Simulation summary

crystal & space group & case & theory & remark & m$_e$* [m_e] \\
\hline
CuKSi$_2$ & P4/mmm, no. 123 & - & DFT-HSE06 & - & 0.49 \\
gallium fluoride (GaF$_3$) & R$\bar{3}$m, no. 166 & - & TASK & - & 0.45 \\
Zn$_5$SSe$_2$Te$_2$ & Cm, no. 8 & - & optB88-vdW & - & 0.10 \\
Ga5P2As2Sb & C2 & - & DFT-HSE06 & - & 0.09 \\
HgAg$_2$SiS$_3$Te & Cm, no. 8 & - & DFT-r2SCAN & - & 0.17 \\
AlScBi$_2$O$_6$ & R3, no. 146 & - & DFT (LDA) & - & 0.56 \\
Ca2NF & Fd-3m & - & r2SCAN+D3(BJ) & - & 0.50 \\
ZnSi$_2$O$_5$ & Cmcm, no. 63 & - & DFT-PBEsol & - & 0.37 \\
Cd$_3$PbSe$_2$S$_2$ & Pmm2, no. 25 & - & WC & - & 0.22 \\
rock-salt magnesium telluride & - & - & vdW-DF-cx & doubtful & 0.22 \\
Ba2CP2Br2 & C2/m & - & DFT-PBEsol & doubtful & 3.63 \\
lithium orthoantimonate (Li$_3$SbO$_4$) & P2/c, no. 13 & - & DFT (LDA) & - & 0.56 \\
CuNaRbAs & P2$_1$/m, no. 11 & - & TASK & - & 0.31 \\
MoWS$_2$Se$_2$ & Pmc2$_1$, no. 26 & ultrathin sheet, layer count 2 & vdW-DF3-opt2 & doubtful & 0.65 \\
aluminum selenide (Al$_2$Se$_3$) & Cm, no. 8 & - & HLE16 & - & 0.34 \\
Ga$_3$Al$_2$InTe$_3$Se$_3$ & Cm, no. 8 & - & r2SCAN+D3(BJ) & - & 0.26 \\
Ga$_3$In$_6$BP$_4$As$_6$ & C2, no. 5 & - & DFT-r2SCAN & - & 0.06 \\
Zn$_3$BeSeTe$_3$ & Cm, no. 8 & - & DFT-HSE06 & - & 0.19 \\
SnZrHf$_2$S$_8$ & C2/m, no. 12 & ultrathin sheet, layer count 2 & HSE06+D3(BJ) & - & 0.37 \\
SnRhTe & P2$_1$/c, no. 14 & - & DFT-HSE06 & - & 0.34 \\
CaSrI$_4$ & P2/m, no. 10 & ultrathin sheet, layer count 2 & HISS+SOC & doubtful & 0.49 \\
Al5PAsSb3 & R3m & - & DFT-PBEsol & - & 0.13 \\
Zn4Sn4AsP5Sb2 & P1 & - & HLE16 & - & 0.07 \\
silicon diselenide (SiSe$_2$) & P$\bar{4}$m2, no. 115 & ultrathin sheet, number of layers: 1 & HSE06+D3 & - & 0.24 \\